DFT results

When SnPbSe2 [P4/mmm] is calculated with DFT (LDA), the mixing enthalpy with respect to Fm-3m PbSe and Fm-3m SnSe is 3.704 meV per atom.
When SnPb<sub>3</sub>Se<sub>4</sub> (tin lead selenide) [Pm-3m] is calculated with DFT (PBEsol), the mixing enthalpy with respect to Fm-3m PbSe and Fm-3m SnSe is 5.458 meV per atom.
We ran PBE0 on Sn3PbSe4 [Pm-3m] (remark: doubtful: it includes the strain energy of another functional's geometry) and found that its mixing enthalpy with respect to Fm-3m PbSe and Fm-3m SnSe is 20.74 meV per atom.